First-principles data

1. fcc Cu symmetric tilt Σ5 (310)/[001] GB with Au solute, 0.81 nm² per solute atom: r²SCAN (remark: not checked against measurements) free-surface segregation energy, ΔE_seg^FS, relative to substitutional solute in bulk Cu, with the solute where cleavage leaves it (negative = segregation favored) -0.59 eV